DFT results

compound	symmetry	functional	result
Fe₅Te₄ (iron telluride)	P4mm	r²SCAN	net magnetization 0.0 μ_B/atom
LiMg₃Ga₃Te₈ (lithium magnesium gallium telluride)	Pc	r²SCAN	net magnetization 0.0 μ_B/atom
O₅PSb	C2/c	r2SCAN+rVV10	net magnetization 0.0 μ_B/atom
FeAl2Te4	R-3m	r2SCAN+rVV10	E_form -0.3 eV/atom